Calculated properties

the Si(NH₂)₂F-NHSiH₃ + HF reaction in water (Si–N bond breaking, silicon nitride cluster model) (2 further explicit waters, etchant at 1 mol/L, associative path) was studied in ωB97M-V/SMD//B3LYP-D4 (remark: this method missed its lab check; the vibrations don't confirm a saddle), where its E_el(TS5, Si–N cleavage) − E_el(separated reactants) equals -109.0 kJ mol⁻¹.

Within optB88-vdW//r2SCAN+rVV10, the reaction MoCl5 → MoCl5* (between the inhibitors) at a full inhibitor layer of butanal (bound by butanal → C4H7O* + ½ H2; 5.9 per nm²), less one molecule per cell, on clean Mo(110) (1.54 nm² cell) (remark: not checked against measurements; the inhibitors move aside, over an unknown barrier; the top may be a constrained point on the way into the layer) is found to have an apparent barrier (transition state vs. separated reactants) of -1.36 eV.

Within RPBE, a single Co adatom on Ta(110) with Sn in a quarter of its top layer (remark: not checked against measurements; functionals disagree on its spin; the added element's arrangement is assumed) is found to have a hopping barrier along the easiest diffusion direction of 1.210 eV and an energy barrier for the exchange mechanism with a surface atom of 0.596 eV.

polar orthorhombic (Pca21) HfO2 with Y on 3.12% of the cation sites and Ta on 3.12% of the cation sites (stress-free, one quasi-random Hf30YTaO64 cell, single domain, axis 1 the long one and 3 along the polarization as counted from fluorite) was studied in r2SCAN+rVV10 (remark: not checked against measurements), where its elastic stiffness constant C11 equals 402 GPa, its elastic stiffness constant C22 equals 414 GPa, its elastic stiffness constant C33 equals 400 GPa, its elastic stiffness constant C23 equals 134 GPa, its elastic stiffness constant C13 equals 118 GPa and its elastic stiffness constant C12 equals 156 GPa.

Interstitial H next to interstitial O in α-quartz SiO2 (P3221) (charge 0, spin 1/2, about C1 symmetry, nucleus: Si with 4 O at 1.59 to 1.63 Å, 3.14 Å from the atom with the most spin) was studied in r2SCAN on HSE06 geometries (remark: the isotropic part lacks core polarization), where its isotropic part of the ²⁹Si hyperfine tensor equals 2.47 MHz and its anisotropic HF interaction constant b for ²⁹Si (defined by A∥ = a + 2b) equals 0.37 MHz.

Within DFT (r2SCAN), an O atom (bonded to 2 In, 1 Ga and 1 Zn; 2.80 Å from the defect) at an O vacancy (charge +2; the missing O was bonded to 1 In and 2 Ga; nearest metals Ga at 2.6 Å, In at 2.7 Å, Ga at 2.8 Å, Zn at 3.3 Å and Ga at 3.3 Å) in amorphous phase of In-Ga-Zn-O with 2:1:2 cation stoichiometry (remark: such values missed their lab check; a learned potential made the glass) is found to have a ¹⁷O QCC (C_Q) of -2.47 MHz and an electric field gradient asymmetry parameter of 0.64.

Within ωB97M-V//PBE0-D3(BJ), the gas-phase reaction InMe2Br → InMe2 + Br (remark: not checked against measurements) is found to have a bond dissociation enthalpy at 298 K of 363.8 kJ mol⁻¹, a ΔG_r at 298 K and 1 bar of 324 kJ mol⁻¹, a ΔG_r at 500 K and 1 bar of 295 kJ mol⁻¹ and a ΔG_r at 700 K and 1 bar of 267 kJ mol⁻¹.

Within binary-encounter-Bethe (BEB) theory on Hartree-Fock orbitals with an ωB97M-V threshold, gaseous MgH(NHMe) (name: hydrido(methylamido)magnesium) (remark: not checked against measurements) is found to have a maximum total ionisation cross section by electron impact of 9.01 Å² and an electron impact energy at maximum σ_ion of 64 eV.

Mo(NH₂)I* → Mo(NH)I* + H* on the Mo/N-terminated β-Mo₂N(001) surface was studied in optB88-vdW//rev-vdW-DF2 (remark: the same calculation in rev-vdW-DF2 missed its lab check; the program warned about an electronic state), where its activation barrier relative to the adsorbed reactant equals 1.30 eV.

the reaction CHCHCHCHC* + O* → CCHCHCHC* + OH* on Ru(10-15) was studied in optB88-vdW//rev-vdW-DF2 (remark: the same calculation in rev-vdW-DF2 missed its lab check), where its energy barrier measured from the isolated adsorbed reactants equals 1.42 eV.

Within RPBE//r2SCAN+rVV10, the ligand transfer F* + SiBr4 → Br* + SiFBr3, which hands Br to the added Al atom (originally bonded to 5 F) on α-AlF₃(011̄2) with an added AlF₃ monomer (1.92 nm² cell) (remark: r2SCAN+rVV10 missed its lab check on barriers; a higher saddle may lie on the way; a lower path may exist; the barrier may be largely the molecule's release from another site) is found to have a barrier height measured from the adsorbed state of 1.01 eV, an energy of the transition state relative to the isolated reactants of 1.34 eV, a reverse activation energy from the adsorbed products of 0.84 eV and a max_(i<j) (E_j − E_i) along the reaction path, including desorption of 1.34 eV.

Within DFT (r2SCAN), an O atom (bonded to 1 In, 1 Ga and 1 Zn; 2.72 Å from the defect) at interstitial H (charge -1; as a hydroxyl; nearest metals Ga at 2.3 Å, In at 2.4 Å, In at 2.4 Å, Zn at 2.5 Å and Ga at 2.5 Å) in amorphous phase of In-Ga-Zn-O with 2:2:1 cation stoichiometry (remark: such values missed their lab check; a learned potential made the glass; it may ionize in a larger cell; metals trap two of the electrons, and in HSE06 such forms are almost never as stable as charge +1; the sign means little, as η is near 1) is found to have a ¹⁷O QCC (C_Q) of 3.10 MHz and an electric field gradient asymmetry parameter of 0.95.

Within ωB97M-V//ωB97X-D3(BJ), the gas-phase dissociation ZnPh2⁻ → ZnPh + Ph⁻ (remark: not checked against measurements; the ion is at best metastable) is found to have a dissociation energy at 0 K of 2.42 eV.

A Siᵢ center in B3 AlP (charge +2, no free-carrier scattering, 1e20 defects/cm³) was studied in r2SCAN + T-matrix and Boltzmann transport (remark: this method missed its lab check on dopants that give free carriers; the defect's scattering is probably a little low; rough, as an atom is too loosely held to be harmonic), where its decrease in the lattice contribution to the thermal conductivity at 300 K equals 63 % and its thermal resistivity increment ΔW (300 K) equals 16 m K/kW.

Within transition-state theory on optB88-vdW//r2SCAN+rVV10, dichlorobis(cyclopentadienyl)hafnium adsorbed on a full inhibitor layer of (dimethylamino)trimethylsilane (bound by SiMe3(NMe2) → SiC5H14N* + ½ H2; 2.0 per nm²) on clean W(110) (1.48 nm² cell) (remark: not checked against measurements; with estimated vibrations) is found to have a log10 of the molecular desorption rate constant in s⁻¹ at 150 °C of 9.9, a log10 of the molecular desorption rate constant in s⁻¹ at 250 °C of 11.4 and a log10 of the molecular desorption rate constant in s⁻¹ at 350 °C of 12.4.

a single Mo adatom at a close-packed step of Rh(100) was studied in transition-state theory on PBEsol (remark: the same calculation in r2SCAN+rVV10 missed its lab check on barriers; the prefactor is assumed, and may be tenfold off), where its single-path rate of adatom descent at the step via atomic exchange at 25 °C equals 220 s⁻¹, its single-path rate of adatom descent at the step via atomic exchange at 100 °C equals 24000 s⁻¹, its single-path rate of adatom descent at the step via atomic exchange at 250 °C equals 4.9e+06 s⁻¹ and its single-path rate of adatom descent at the step via atomic exchange at 400 °C equals 9.3e+07 s⁻¹.

The SESF on the (111) plane of Al₃Sc (Pm3̄m) (with a shift of 1/3[-1-12] on each of two neighbouring planes) was studied in DFT (r2SCAN) (remark: this method missed its lab check), where its planar fault energy equals 141 mJ/m².

The mean line of the regular P atoms inside the InP in a stack of Al₂O₃ on the In-terminated (001) face of InP was studied in PBEsol ΔSCF on HSE06 geometries (remark: one small model of the interface), where its phosphorus 2p3/2 core-electron binding energy (ref. InP VBM, single-line experimental calibration) equals 128.21 eV.

Within r2SCAN+rVV10, the reaction Si-H* + Si2Cl6 → Si-Cl* + SiH(SiCl3)Cl2 on Si(100)-(2×1), with one H on each dimer atom (1.18 nm² cell) (remark: this method missed its lab check on barriers) is found to have a barrier height measured from the adsorbed state of 1.50 eV and an apparent barrier (transition state vs. separated reactants) of 1.04 eV.

Within hybrid DFT (HSE06), a F_O center in zeta-Nb₂O₅ (on the 8f site with 2 Nb neighbours at a mean 1.94 Å) is found to have a nearest-neighbor F-Nb distance (charge state +1) of 1.98 Å, a fluorine displacement from the lattice site in the +1 charge state of 0.07 Å, a nearest-neighbor F-Nb distance (charge state 0) of 2.05 Å and a fluorine displacement from the lattice site in the 0 charge state of 0.12 Å.

The reaction Si-C + NH3 → Si-NH2 + H-C of one molecule with one Si-C bond in amorphous Si₄₂C₁₀O₆₄ cell representing H-free SiOC with 9 at.% C (at one 1.94 Å bond picked for a low transition state, with the attacked Si bonded to 3 O and 1 C, and the leaving C to 4 Si at angles of 106°, 110° and 114° to the bond, with the molecule beside it, before it reacts) was studied in r2SCAN+rVV10 (remark: the glass is a bond-switching model), where its Si–C distance for the scissile bond (attacked to departing atom) equals 2.02 Å, its separation between the Si under attack and the incoming molecule's N equals 2.12 Å, its distance between the N of the molecule and the transferred H equals 1.02 Å and its C(leaving)–H(transferred) distance equals 3.35 Å.

ZnO in the P63mc structure containing 5.9×10²⁰ antimony impurities per cubic centimeter on 1.39% of the zinc lattice positions (periodic array of neutral dopants, at the undoped r2SCAN lattice, site symmetry 3m, no spin-orbit coupling) was studied in DFT (r2SCAN) (remark: not checked against measurements; another form is close in energy, and other methods may prefer it), where its doping-induced shift of the lowest VBM-derived level equals -0.273 eV, its spectral weight carried by the lowest component of the split valence band maximum equals 14 %, its doping-induced shift of the second-lowest VBM-derived level equals 0.037 eV and its VBM spectral weight (second split component from the bottom) equals 81 %.

crystalline Ir₄F₂₀ (molecular crystal, space group P21/c, 2 formula units per primitive cell, hypothetical packing copied from the Rh analogue) was studied in rev-vdW-DF2, where its mass per unit volume equals 5.718 g/cm3 and its unit-cell length along the unique axis equals 9.945 Å.

H interstitial in low-density amorphous InGaZnO₄ (5.53 g/cm³) (charge -1, with H bonded to Zn at 1.62 Å, Zn at 1.70 Å, and 2.48 Å from the nearest O) was studied in DFT (r2SCAN) (remark: a learned potential made the glass; this method's wavenumbers just missed their lab check), where its harmonic ν_max of H equals 1611 cm⁻¹ and its Bader charge of the hydrogen atom equals -0.40 e.

A Hᵢ center in zinc-blende GaP (F4̄3m) (charge -1, C3v symmetry, local vibrational mode: the 2nd highest of 2, a bend or wag of H across its bond to Ga, 2-fold degenerate) was studied in DFT (r2SCAN), where its harmonic frequency shift on replacing the defect's hydrogen with deuterium equals -229.4 cm⁻¹ and its H/D wavenumber ratio in the harmonic approximation on deuteration of the defect equals 1.390.

A V_Ta center in rock-salt TaC (Fm3̄m) was studied in DFT (PBEsol) (remark: not checked against measurements), where its principal value of the isotropic elastic dipole tensor, P (positive = expansive) equals -5.9 eV.

Within r2SCAN+rVV10, the etch step *HfF4 + *O + HF(g) + H2O(g) → *HfF4-F + *O-H + H2O(g) (HF splitting its H-F bond over HfF4 and O, with H2O as the proton's relay) on fluorinated (1̄11) facet of m-HfO₂ carrying 18.3 F per square nanometre (at a site where one Hf atom starts bonded to O at 1.96, O at 1.98, O at 2.22, F at 2.01, F at 2.05, F at 2.14, F at 2.34 Å, 1.31 nm² cell) (remark: not checked against measurements; other bonds change too; the surface is metastable, as it has a lower form) is found to have a reaction energy at infinite separation of both reactants and products of 0.45 eV and an energy of the separated products relative to the separated reactants, at the most favourable site found of -0.11 eV.

N_O in a-In₂O₃ (at an O site originally bonded to In at 2.17 Å, In at 2.18 Å, In at 2.29 Å, In at 2.37 Å, Fermi level at the conduction band minimum, against ½N2 and ½O2) was studied in DFT (r2SCAN) (remark: a learned potential made the glass; not checked against measurements, and a related check on crystals missed; one site in one model), where its defect formation energy E^f[X^q] for q = +1 equals 4.40 eV.

Within RPBE, H2S adsorbed on bare Pd(111) (coverage 0.95 per nm², intact) (remark: the same calculation in r2SCAN+rVV10 missed its lab check) is found to have an adsorption energy (negative if bound) of -0.40 eV.

Within hybrid DFT (HSE06), V_O with added H near the a-SiO₂/a-InGaZnO₄ interface (model 2) (2.3 Å into the amorphous InGaZnO4 from interface 1) (remark: one site in one model) is found to have a net spin magnetic moment in charge state +1 of 0.00 μ_B, a d_min of the H atom (bond to Zn, q = +1) of 1.746 Å and a partial charge of the hydrogen atom from intrinsic atomic orbitals, charge state +1 of -0.34 e.

wurtzite GaN with In on 33.3% of the cation sites ((0001) film at -2% biaxial strain, one quasi-random Ga32In16N48 cell, single domain) was studied in DFT (PBEsol) (remark: not checked against measurements), where its elastic stiffness constant C11 equals 312 GPa, its elastic stiffness constant C12 equals 144 GPa, its elastic stiffness constant C13 equals 102 GPa, its elastic stiffness constant C33 equals 351 GPa and its elastic stiffness constant C44 equals 69 GPa.

Within B2GP-PLYP-D3(BJ)//ωB97X-D3(BJ), the splitting of a free WOF₂ molecule into neutral WOF and F fragments (remark: not checked against measurements) is found to have a bond cleavage energy at 0 K of 6.20 eV.